Computed values

PBE predicts that Cs2NiPdF6 (Fm-3m) has an enthalpy of formation of -1.97 eV atom⁻¹.